With PBEsol on r²SCAN+rVV10 geometries, we obtain for an orthorhombic (Pca2_1) ZrO₂(001) ferroelectric capacitor with Ti-terminated TiN(111) electrodes at zero bias (8 cation planes thick, rock-salt TiN strained to fit the film, abrupt single-domain model, polarization counted from cubic fluorite, with 1/2 O added and 1/2 H added for each outermost cation at its top interface, polarized toward the top interface) (remark: not checked against measurements; a band edge is near the Fermi level in r2SCAN+rVV10, so carriers may spill into the film in the reference capacitor; electrons in the film probably pin an interface's barrier in the reference capacitor) a change in electron barrier height at the top interface relative to the stoichiometric interface of 0.33 eV.

With PBEsol on HSE06 geometries, we obtain for Os on Al's site in alpha-Al2O3 (R-3c) (charge 0, spin 1/2, about C3 symmetry, nucleus: Os with 6 O at 2.02 to 2.04 Å, part of the defect and with the most spin) an integrated spin magnetization in the atom's Voronoi volume of 0.731 electrons.

With DD-PBE0 on HSE06 geometries, we obtain for the titanium–yttrium complex (TiAl–YAl) in w-AlN (charge -1, spin 1, about Cs symmetry, nucleus: Al with 4 N at 1.83 to 1.91 Å, 3.17 Å from the atom with the most spin, mean of 2 alike) a ²⁷Al nuclear quadrupole coupling constant (NQCC) of -3.93 MHz and an integrated spin magnetization in the atom's Voronoi volume of 0.010 electrons.

With r2SCAN meta-GGA, we obtain for an ordered alloy formed by replacing 1 out of every 8 In atoms with Si in InP (F4̄3m) (electrically neutral F4̄3m cell of In₇SiP₈, tensile test along [111], fully relaxed apart from the imposed strain) a shortest Si–P bond length at peak stress among bonds present in the unstrained crystal of 2.32 Å, a length of the longest original Si–P bond at the stress maximum of 3.11 Å, a shortest In–P bond length at peak stress among bonds present in the unstrained crystal of 2.53 Å and a length of the longest original In–P bond at the stress maximum of 2.96 Å.

Calculations on Al on C's site next to O on C's site in C (Fd-3m) (charge 0, spin 1/2, about Cs symmetry, nucleus: C with 4 C at 1.50 to 1.55 Å, 1.5 Å from the atom with the most spin) with HSE06 hybrid DFT yield an A_iso(¹³C) of -24.6 MHz, a dipolar part of the ¹³C hyperfine interaction, (A∥ − A_iso)/2 of -0.79 MHz, an integrated spin magnetization in the atom's Voronoi volume of -0.007 electrons, a s-orbital spin population in the atom's PAW sphere of -0.004 electrons and a PAW-sphere p spin population of the atom of -0.017 electrons.

With LAK with a full core hole on r²SCAN geometries, we obtain for an O atom (neighbours Ga at 1.87 Å (which has 4 O), Ga at 1.89 Å (4 O), Ga at 1.91 Å (3 O); 2.98 Å from the defect) at an O vacancy (charge 0; the missing O was bonded to 1 Ga and 2 Zn; nearest metals Ga at 1.4 Å, Zn at 1.5 Å, Zn at 1.8 Å, Ga at 3.3 Å and Ga at 3.4 Å) in amorphous Ga-Zn-O with Ga:Zn = 1:1 (broadened by 1 eV, energy scale aligned to the experimental peak of ZnO) (remark: not checked against measurements; a learned potential made the glass) an O K-edge XANES peak cross-section (only peak) of 1.33 Mb.

Calculations on a free-standing (111) film of 5 cation layers cut from cubic (fluorite, Fm-3m) CeO2 (with 1 × (O replaced by 2 Cl) on each face per 51 Å² cell) with one-shot HSE06 on r²SCAN+rVV10 orbitals and geometries (remark: this method missed its lab check; the k-mesh can miss a band edge) yield an ionisation energy from the bulk band edge (mean of both faces) of 8.64 eV.

With r²SCAN molecular dynamics, we obtain for the recoil ejection of F from the surface of fluorinated m-HfO₂ (001) bearing 7.6 bridge-bonded F per nm² (θ = 50° from the outward normal, φ random over open azimuths, highest atom F with 2 F-Hf surface bonds, 1.06 nm² cell, T = 0 K) (remark: not checked against measurements) an estimated outward kinetic energy E_k retained by the fluorine atom after ejection by a recoil of 13.85 eV of 0.09 eV, an estimated outward kinetic energy E_k retained by the fluorine atom after ejection by a recoil of 14.82 eV of 0.59 eV and an estimated outward kinetic energy E_k retained by the fluorine atom after ejection by a recoil of 16.44 eV of 1.32 eV.